{"formula": "MnCrB2", "sg": "I-4m2", "case": "1 + 1 superlattice", "xc": "PBEsol+DMFT", "long-time d-shell moment in the paramagnet (maximum over sites) [μB]": 1.038, "largest instantaneous d-shell moment m_inst [μB]": 2.123, "quasiparticle mass enhancement": 2.261}
{"formula": "rhombohedral Mo2TiTaNb3", "sg": "R3m, No. 160", "case": "m/n superlattice, m = 1, n = 1", "xc": "DFT (r2SCAN)", "cell volume per atom [A^3/atom]": 17.1}
{"formula": "tetragonal NiNb", "sg": "P4/mmm, No. 123", "xc": "DFT (r2SCAN)", "density of states within about 0.4 eV of the Fermi energy [states/eV per atom]": 0.873}
{"formula": "anti-CdI2-type Ti2O", "xc": "BEEF-vdW", "E_f [eV atom⁻¹]": -1.81}